| Compound | Symmetry | Functional | Bulk modulus [GPa] |
|---|---|---|---|
| TaV<sub>3</sub>Pd<sub>4</sub> | I4mm, #107 | PET-OMat-S (machine-learned potential) | 181 |
| Mg2Rh3In | Cmmm | PET-OMat-S (machine-learned potential) | 126 |
| Zr<sub>4</sub>GaCo | I422, #97 | DFT (PBEsol) | 124 |
| La<sub>4</sub>YSe<sub>5</sub> | I4/m, #87 | DFT (PBEsol) | 79 |
| Ca3Ag3AsP2 | P-6 | DFT (LDA) | 83 |
| CuAl<sub>2</sub>Se<sub>3</sub>I | Cm, #8 | PET-OMat-S+D3(BJ) (machine-learned potential) | 43 |
| Ti<sub>8</sub>Pb<sub>3</sub>SiN<sub>4</sub> | R-3m, #166 | MACE-MPA-0 (machine-learned potential) | 137 |
| Ca4CdAu3Zn8 | Cm | MACE-MPA-0 (machine-learned potential) | 52 |
| AgCu | R-3m, #166 | EAM (force field) | 111 |
| Ti6Co5Cu | Immm | MACE-MPA-0 (machine-learned potential) | 156 |
| ordered ZrAuAl<sub>0.5</sub>Ga<sub>0.5</sub> | P-4m2, #115 | DFT (r2SCAN) | 128 |
| ordered Na<sub>0.75</sub>Li<sub>0.25</sub>BeSb | I4mm, #107 | DFT (PBEsol) | 33 |